Simulation summary

interstitial O near the interface of amorphous Al2O3 on amorphous InGaZn4O7, 0.6 Å into the amorphous InGaZn4O7 from interface 2, bonded to 1 In + 1 O + 1 Zn at charge 0, bonded to 1 Al + 2 In + 1 Zn at charge -2 | TASK (remark: one site in one model; the glass itself may hold the carrier; not converged with the cell's size; the same calculation in HSE06 missed its lab check) | (0/-2) charge transition level above the a-InGaZn4O7 VBM 0.53 eV
a Zn vacancy with added 2 H near the interface of amorphous HfO2 on amorphous InGaZn4O7, 2.2 Å into the amorphous InGaZn4O7 from interface 1 | r2SCAN (remark: one site in one model; a metastable level in HSE06; the glass itself may hold the carrier; the passivant doesn't stay bonded at the defect; the defect moves or rebonds away from this site; includes a wider rearrangement of the stack; the same calculation in HSE06 missed its lab check) | (+3/+2) charge transition level above the a-InGaZn4O7 VBM 0.62 eV | (+2/0) charge transition level above the a-InGaZn4O7 VBM 0.43 eV